Computed values

Mg3CdZn2O6 (P3m1), N substituting for O (site 2 of 6), 16.7% N
functional: HSEsol
calculated E<sub>LUMO</sub> − E<sub>HOMO</sub>: 0.000 eV

TaTe<sub>4</sub> (C2/c), Ti atom occupying a Ta lattice site, 1 out of 6
functional: PW91
calculated E<sub>LUMO</sub> − E<sub>HOMO</sub>: 0.000 eV

MgZnO<sub>2</sub> (P4/mmm), Cu atom occupying a Zn lattice site, biaxial ε<sub>∥</sub> = -1.5% on (001), doping level 1/8
functional: r²SCAN0
calculated E<sub>LUMO</sub> − E<sub>HOMO</sub>: 4.421 eV
total spin moment m<sub>s</sub> of the cell: 1 μB
highest spin moment of any atom: 0.763 μB

AlPO<sub>4</sub> (I-4), neutral interstitial Cu, 48-atom simulation cell, -1.5% equibiaxial strain parallel to (001)
functional: HSE06
calculated E<sub>LUMO</sub> − E<sub>HOMO</sub>: 1.135 eV
total spin moment m<sub>s</sub> of the cell: 1 μB
highest spin moment of any atom: 0.217 μB

MgZnSi2N4 (P21), C substituting for N (site 4 of 4), 6.25% C
functional: PBE0@PBE
calculated E<sub>LUMO</sub> − E<sub>HOMO</sub>: 2.563 eV
total spin moment m<sub>s</sub> of the cell: 1 μB
highest spin moment of any atom: 0.201 μB

YGe<sub>2</sub>SbTe<sub>5</sub> (P3m1), As atom occupying a Te lattice site (next to 3 Sb), 20% As substitution
functional: PW91
calculated E<sub>LUMO</sub> − E<sub>HOMO</sub>: 0.000 eV

SnGeSSe (Pm), neutral S-site vacancy (next to 3 Ge), 32-site supercell
functional: LDA
calculated E<sub>LUMO</sub> − E<sub>HOMO</sub>: 0.130 eV

Ga2SbAs (Pmm2), under -0.8% of biaxial strain in the (100) plane ({110} on the underlying cubic axes)
functional: PBEsol
calculated E<sub>LUMO</sub> − E<sub>HOMO</sub>: 0.000 eV